bare Ru(0001) surface, Si(NCO)4 adsorbed, surface cell area 1.01 nm² | r²SCAN+rVV10 | closest C···Ru contact, C of the molecule to Ru of the surface: 2.02 Å | closest N···Ru contact, N of the molecule to Ru of the surface: 2.11 Å | closest O···Ru contact, O of the molecule to Ru of the surface: 2.20 Å | percentage elongation of the most stretched C-N bond of the adsorbate: 17 % | net molecular charge in the adsorbed state (Bader partitioning): -1.58 e